Task: estimate the DFT (r2SCAN) result for Co-site P (P_Co) in PtCoO2 [R-3m] (1 in 7).
Answer: density of states within about 0.4 eV of the Fermi level 0.351 states/eV per atom, spin polarisation near the Fermi level 56.84 %, net spin moment of the cell 1.707 μB and largest spin moment on one atom 0.302 μB

Task: estimate the vdW-DF-cx result for a neutral vacant Ba site (Va_Ba) (4-fold site) in Ba5SbP2 [Fmmm] (32-atom cell).
Answer: density of states within about 0.4 eV of the Fermi level 0.351 states/eV per atom

Q: What does hybrid DFT (HSE06) give for a neutral Ir-on-Zn antisite (Ir_Zn) (14-fold site) in Ir4Zn3Si [I4/mmm] (32-atom cell)?
A: The density of states within about 0.4 eV of the Fermi level is 0.198 states/eV per atom.

Q: What does DFT (LDA) give for MnHgSe2 [P63/mmc]?
A: The density of states within about 0.4 eV of the Fermi level is 0.451 states/eV per atom, the spin polarisation near the Fermi level is -34.35 % and the largest spin moment on one atom is 2.856 μB.

Task: estimate the DFT-PBEsol result for Cu-site Pd (Pd_Cu) in SrPt2CuGa [I-4m2] (1 in 5).
Answer: density of states within about 0.4 eV of the Fermi level 0.438 states/eV per atom

Q: What does GAM give for a neutral vacant Ti site (Va_Ti) in Ti2NbGe2 [P4/mbm] (40-atom cell)?
A: The density of states within about 0.4 eV of the Fermi level is 0.579 states/eV per atom.

Q: What does DFT (r2SCAN) give for Mg-site Cd (Cd_Mg) (next to 9 Mg and 3 Zr) in Mg3Zr2 [R-3m] (16.7% Cd)?
A: The density of states within about 0.4 eV of the Fermi level is 0.668 states/eV per atom.

Q: What does DFT-PBEsol give for a neutral vacant Zn site (Va_Zn) in Y3Zn4Ga4 [C2/m] (33-atom cell)?
A: The density of states within about 0.4 eV of the Fermi level is 0.370 states/eV per atom.